| Crystal | Symmetry | Case | Functional | Remark | Result |
|---|---|---|---|---|---|
| reaction Ru(Me-amd)2(CO)2* → Ru(Me-amd)(CO)2* + Me-amd* on Ru(10-15) precovered with 1.8 Me-amd per nm² | - | 1.69 nm² cell, Me-amd: N,N'-dimethylacetamidinate | harmonic transition-state theory on RPBE//rev-vdW-DF2 | the barrier may be far too high, as the path may not begin at the reactant's lowest pose; may be too fast, as any rise to the separated fragments isn't counted | log10 γ (reaction probability per gas-phase collision with the surface, no blocking by the layer, 300 °C) -21.6 |
| reaction of SiH2I2 with Si2Cl6 to form SiH2ISiCl3 and SiCl3I in the gas phase | - | - | ωB97X-D3(BJ) | - | Si–I interatomic distance for the bond that reacts in the first reactant 2.41 Å; Si-I Mayer BO (reacting bond, reactant 1) 1.18; Hirshfeld stockholder charge of the first reactant's silicon atom 0.24 e; Si-Si bond length (reacting bond, second reactant) 2.31 Å; Si-Si Mayer bond order (reacting bond, second reactant) 0.90; Hirshfeld partial charge on Si at the reaction site of the second reactant 0.24 e |
| Si-terminated bare CoSi2(111) surface (outermost trilayer Si-Co-Si) | - | C atom (bonded to H and 2 C; one of 3 alike) of intact adsorbed NiCp2, coverage 0.91 per nm² | r2SCAN+rVV10 | partly dissociated, with a bond stretched by over 18% | d(C–H) 1.08 Å; C-C bond length (min) 1.40 Å; longest C–C bond length 1.41 Å; height along the surface normal, measured from the adsorbate-free slab's topmost heavy atom 3.3 Å |
| clean AlN(10-10) | - | surface Al atom (bonded to 4 N, and to Zr of the adsorbate; 1.0 Å below the adsorbate-free surface's top heavy atom) beside reacted ZrCp(NMe2)3 (split into C9H17N2Zr (on Al and N) and C2H6N (on Al)), coverage 0.59 per nm² | HSE06 ΔSCF on r2SCAN+rVV10 geometries | its lab check passed, but had no case like this; its calibration, in a metal, may not carry over; other products may be lower | BE(Al 2p3/2) relative to E_vac of the surface prior to adsorption (single-line experimental calibration) 77.60 eV |
| MoSi2 | I4/mmm | free-standing 1.17 nm thick (001) film, 9 atomic layers, both faces Si-terminated and cut 1.29 Å above the next Mo layer, with 9.7 N atoms/nm² adsorbed in an ordered layer on the top face, 300 K, current along [010] | PBEsol on rescaled r2SCAN geometries | not checked against measurements | width-normalized ballistic conductance at ΔEF = -0.2 eV 3.57 G₀/nm; width-normalized ballistic conductance at ΔEF = -0.1 eV 4.31 G₀/nm; width-normalized ballistic conductance at ΔEF = +0.1 eV 6.64 G₀/nm; width-normalized ballistic conductance at ΔEF = +0.2 eV 7.36 G₀/nm |
| surface reaction HCOOH* → HCOO* + H* on the (211) face of iridium at an initial methylcyclopentadienyl (MeCp) coverage of 1.6 nm⁻² | - | 1.82 nm² cell | harmonic transition-state theory on RPBE//rev-vdW-DF2 | - | decadic logarithm of the forward rate coefficient in s⁻¹ at 200 °C 12.7; decadic logarithm of the forward rate coefficient in s⁻¹ at 300 °C 12.8; decadic logarithm of the forward rate coefficient in s⁻¹ at 400 °C 12.8; log10 of the backward rate constant in site⁻¹ s⁻¹ at 300 °C and unit coverages 2.1 |
| Mo(PF3)6* dissociation to Mo(PF3)5* + PF3* on PF3-precovered Mo(110) (1.7 PF3 nm⁻²) | - | 1.75 nm² cell | optB88-vdW//rev-vdW-DF2 | the same calculation in rev-vdW-DF2 missed its lab check on clean surfaces' barriers; a lower path, on which other bonds change too, may exist; only an estimate, as no saddle converged; the clean surface's value is doubtful | ETS(covered) − ETS(clean), both relative to the gas phase 0.02 eV |
| single Ni atom adsorbed at a close-packed step of Rh(100) | - | - | RPBE | the same calculation in r2SCAN+rVV10 missed its lab check on barriers | migration barrier on the upper terrace, by hopping 0.748 eV; energy barrier for hops parallel to the step, at its lower edge 0.595 eV; step-down diffusion barrier via the hopping mechanism, relative to the upper-edge site 0.955 eV; Ehrlich-Schwoebel (ES) barrier, hopping mechanism, as descent saddle minus terrace saddle 0.258 eV; Ea for step descent by exchange (initial state at the upper step edge) 1.022 eV; ΔEES for the exchange mechanism, ETS(descent) − ETS(terrace) 0.325 eV |
| amorphous In-Zn-O with In:Zn = 5:1 | - | In atom (bonded to 6 O; 2.16 Å from the defect) at an O vacancy with one H 4.1 Å away (charge +1; as H on metal; the missing O was bonded to 4 In; the metals nearest to the vacant site are In at 2.2 Å, In at 2.3 Å, In at 2.5 Å, In at 2.7 Å and Zn at 2.9 Å) | LAK on r2SCAN geometries | such values missed their lab check, which had only other elements; a learned potential made the glass | C_Q(¹¹⁵In) -308 MHz |
| nickel disilicide | Fm-3m, #225 | Ga impurity, rich limits set by the pure elements or spontaneous vacancies, ignoring other compounds | PBEsol on r2SCAN geometries | the same calculation in r2SCAN missed its lab check; this route is in doubt | equilibrium activation energy for diffusion by the Si vacancy mechanism, relative to its most stable site (Ni-rich limit) 1.35 eV; equilibrium activation energy Q for diffusion via Si vacancies in the Si-rich limit, measured from its lowest-energy site 2.02 eV |
| uncoated beta-Ga2O3(010) | - | ordered monolayer of the amine C18H39N (R-NH2 → RNH2*, R = octadecyl) | optB88-vdW on rev-vdW-DF2 geometries | not checked against measurements; the uncoated surface has a lower, rebuilt form; a small difference, which magnifies errors; at one density or more, includes a rearrangement of the surface | differential reaction energy per molecule from 1.46 to 2.91 molecules/nm² (negative = favorable) -3.4 eV; differential reaction energy per molecule from 2.91 to 4.37 molecules/nm² (negative = favorable) -3.6 eV |
| fluorinated (001) surface of monoclinic HfO2 with a bridging F coverage of 7.6 nm⁻² | - | surface Hf atom (bonded to 4 O, 2 F and H; 1.1 Å below the adsorbate-free surface's top heavy atom) beside intact adsorbed B2H6, coverage 0.95 per nm² | r2SCAN ΔSCF on r2SCAN+rVV10 geometries | its lab check passed, but had no case like this; one of several forms of this termination; the surface is metastable, as it has a lower form; at best metastable, as a reacted form is lower; less sure for a transition metal in a compound | Hf 4f7/2 core-level shift with respect to the substrate line 0.16 eV; initial-state part of BE(Hf 4f7/2) − BE(substrate Hf 4f7/2) -0.11 eV; ΔBE_final(Hf 4f7/2) vs. substrate peak 0.27 eV |
| α-In2Se3-type monolayer AlGaTe3 (Te-Al-Te-Ga-Te, bottom to top) | - | the polar form is the one with its fourfold metal below, in a form with one fourfold metal, as in the reversed form, but sheared, on its own relaxed lattice | PBEsol | not checked against measurements; rough, as the gap is nearly or fully closed; the gap closes away from the polar form, so it's sensitive to the k-mesh; the polar form is unstable | energy relative to the polar phase -257.41 meV per 5-atom cell |
| anatase TiO2 with 3 B_Ti + 1 B_i per 12 f.u. | - | lowest arrangement found, stress-free, space group P1 | PBEsol | not checked against measurements | frequency of the lowest optical mode at Γ in the 37-atom cell without LO-TO splitting 84 cm^-1; Gamma-point frequency of the top optical branch (37-atom cell, nonanalytic term omitted) 1365 cm^-1 |
| isolated slab with 6 metal-atom layers built from bulk P21/c ZrO2 in the (001) orientation | - | 2×1 cell, bare, doped with 1 La for Zr and 1 interstitial H per 54 Å² cell, dopants in the second cation layer | r2SCAN on r2SCAN+rVV10 geometries | the same calculation in r2SCAN+rVV10 missed its lab check | segregation energy relative to the film center (negative if favorable) -0.929 eV per La |
| AlSb | F-43m | in tension along [111], other stresses relaxed | r2SCAN | - | elastic modulus E in the small-strain limit 100 GPa |